rev-vdW-DF2 predicts that In₃AlN₄ (space group Pm, no. 6) has a reciprocal of the direction-averaged inverse hole effective mass of 0.171 m_e.
GGA-PBEsol gives ZnMn₃O₇ (space group R3̄, no. 148) a reciprocal of the direction-averaged inverse hole effective mass of 4.890 m_e and a maximum spin magnetic moment on a single atom of 2.413 μB.
GGA-PBE predicts that Cd3MnS4 (space group Pmm2) has a reciprocal of the direction-averaged inverse hole effective mass of 0.530 m_e and a maximum spin magnetic moment on a single atom of 4.481 μB.
LDA predicts that SnSeS (space group P1, no. 1) (+1% biaxial strain parallel to (001), zero out-of-plane strain) has a reciprocal of the direction-averaged inverse hole effective mass of 0.452 m_e, an E_strained − E_unstrained of 2.258 meV atom⁻¹ and a mean in-plane stress σ_∥ (positive = tensile) of 1.527 GPa.
GGA-PBEsol predicts that InGaP₂ (space group Cm, no. 8) (-0.75% strain applied along the [100] axis) has a reciprocal of the direction-averaged inverse hole effective mass of 0.187 m_e.
GGA-PBEsol predicts that InAl2P3 (space group P3m1) has a reciprocal of the direction-averaged inverse hole effective mass of 0.298 m_e, a Voigt–Reuss–Hill shear modulus of 40.24 GPa, an E_VRH of 103.2 GPa, a single-crystal elastic constant C11 of 140.4 GPa and a single-crystal elastic constant C12 of 52.29 GPa.
GGA-PBEsol gives Hf3TiO8 (space group Amm2) (remark: doubtful) a reciprocal of the direction-averaged inverse hole effective mass of 1.538 m_e.
PW91 predicts that Ag₂TaNbO₆ (space group C2/c, no. 15) (remark: doubtful) has a reciprocal of the direction-averaged inverse hole effective mass of 2.112 m_e.
GGA-PBEsol gives VPO₅ (space group C2/m, no. 12) a reciprocal of the direction-averaged inverse hole effective mass of 2.224 m_e.
GGA-PBEsol gives Cs₂Ge₂Br₃I₃ (space group Cm, no. 8) a reciprocal of the direction-averaged inverse hole effective mass of 0.056 m_e.
LAK predicts that Hf₂ZrSiO₈ (space group I4̄m2, no. 119) has a reciprocal of the direction-averaged inverse hole effective mass of 2.996 m_e.
RPBE gives Al5PAs4 (space group R3m) a reciprocal of the direction-averaged inverse hole effective mass of 0.288 m_e.
GGA-PBE gives a two-dimensional structure of GeSnSe₄ (remark: doubtful: the gap is so narrow that the bands may be inverted) a reciprocal of the direction-averaged inverse hole effective mass of 0.364 m_e.
rSCAN gives Pb₂TiSnO₆ (space group P4/mmm, no. 123) a reciprocal of the direction-averaged inverse hole effective mass of 0.507 m_e.
PW91 predicts that WSSe (space group P6̄m2, no. 187) has a reciprocal of the direction-averaged inverse hole effective mass of 0.707 m_e.
AM05 predicts that Cs₂Ba₂Cl₅Br (space group Cmmm, no. 65) (remark: doubtful) has a reciprocal of the direction-averaged inverse hole effective mass of 2.574 m_e.
GGA-PBEsol gives Cd₃MgS₂Se₂ (space group Cmm2, no. 35) a reciprocal of the direction-averaged inverse hole effective mass of 0.312 m_e, a Voigt–Reuss–Hill shear modulus of 16.24 GPa, an E_VRH of 44.38 GPa, a Poisson's ratio (Voigt–Reuss–Hill average) of 0.366 and an isotropic aggregate V_P of 4.046 km s⁻¹.
SCAN gives Al₃GaSb₂As₂ (space group Cmm2, no. 35) (+3.6% (001) biaxial strain) a reciprocal of the direction-averaged inverse hole effective mass of 0.126 m_e.
PBEsol+SOC predicts that rock-salt SrTe (space group Fm3̄m, no. 225) (-1.6% (001) biaxial strain) has a reciprocal of the direction-averaged inverse hole effective mass of 0.285 m_e.
GGA-PBEsol gives CsGeI₃ (space group R3m, no. 160) a reciprocal of the direction-averaged inverse hole effective mass of 0.146 m_e.
AM05 gives MgZnO₂ (space group Pm, no. 6) a reciprocal of the direction-averaged inverse hole effective mass of 0.935 m_e.
GGA-PBEsol gives Sr₂AlTaO₆ (space group P4/mmm, no. 123) (remark: doubtful) a reciprocal of the direction-averaged inverse hole effective mass of 1.226 m_e.
r²SCAN predicts that In₈P₇As (space group Cm, no. 8) (-2% (010) biaxial strain) has a reciprocal of the direction-averaged inverse hole effective mass of 0.183 m_e, an E_strained − E_unstrained of 8.947 meV atom⁻¹ and a mean in-plane stress σ_∥ (positive = tensile) of -2.732 GPa.
GGA-PBEsol gives SnGeC₁₄ (space group P4̄m2, no. 115) a reciprocal of the direction-averaged inverse hole effective mass of 0.366 m_e.